DFT results

r²SCAN predicts that orthorhombic CrAsTe [Pca2₁] (evaluated at temperature T = 300 K) has a lattice thermal conductivity within one 100 nm grain (a) of 6.5 W/(m K), a lattice thermal conductivity within one 100 nm grain (b) of 6.0 W/(m K) and a lattice thermal conductivity within one 100 nm grain (c) of 6.8 W/(m K).
r²SCAN gives orthorhombic TiCa₂O₄ [Fddd] (evaluated at temperature T = 600 K) a lattice thermal conductivity within one 100 nm grain (a) of 2.0 W/(m K), a lattice thermal conductivity within one 100 nm grain (b) of 2.7 W/(m K) and a lattice thermal conductivity within one 100 nm grain (c) of 2.9 W/(m K).
r²SCAN gives HP-KB₃O₅ (evaluated at temperature T = 600 K) a lattice thermal conductivity within one 100 nm grain (a) of 1.9 W/(m K), a lattice thermal conductivity within one 100 nm grain (b) of 2.4 W/(m K) and a lattice thermal conductivity within one 100 nm grain (c) of 2.6 W/(m K).
r2SCAN+rVV10 predicts that ZrS2 [R-3m] (at 300 K) has a lattice thermal conductivity within one 100 nm grain (a) of 8.0 W/(m K), a lattice thermal conductivity within one 100 nm grain (b) of 8.0 W/(m K) and a lattice thermal conductivity within one 100 nm grain (c) of 1.3 W/(m K).
r²SCAN gives rhombohedral MgZrB₂O₆ [R-3] (evaluated at temperature T = 600 K) a lattice thermal conductivity within one 100 nm grain (a) of 4.2 W/(m K), a lattice thermal conductivity within one 100 nm grain (b) of 4.2 W/(m K) and a lattice thermal conductivity within one 100 nm grain (c) of 2.9 W/(m K).
r²SCAN gives orthorhombic SrSbO₂Cl [Cmcm] (evaluated at temperature T = 600 K) a lattice thermal conductivity within one 100 nm grain (a) of 1.6 W/(m K), a lattice thermal conductivity within one 100 nm grain (b) of 0.70 W/(m K) and a lattice thermal conductivity within one 100 nm grain (c) of 3.8 W/(m K).
r²SCAN predicts that trigonal Ho₂O₂S [P-3m1] (evaluated at temperature T = 300 K) has a lattice thermal conductivity within one 100 nm grain (a) of 11 W/(m K), a lattice thermal conductivity within one 100 nm grain (b) of 11 W/(m K) and a lattice thermal conductivity within one 100 nm grain (c) of 5.1 W/(m K).
r²SCAN gives cementite-type Co₃C (evaluated at temperature T = 300 K) (remark: metallic, and in good metals electrons carry most of the heat; the lattice part leaves out scattering by electrons, so may be too high) a lattice thermal conductivity within one 100 nm grain (a) of 3.8 W/(m K), a lattice thermal conductivity within one 100 nm grain (b) of 4.0 W/(m K) and a lattice thermal conductivity within one 100 nm grain (c) of 2.9 W/(m K).